| formula | space group | functional | volume [Å³/atom] |
|---|---|---|---|
| Mn3ZnBi4 | P63/mmc | r²SCAN+rVV10 | 23 |
| BiPdK3 | Cmcm, #63 | r²SCAN | 37 |
| CoBaSi2O6 | C2/c, #15 | r²SCAN+U | 14 |
| Al2Ag3Te4I | Cm, #8 | r²SCANh | 32 |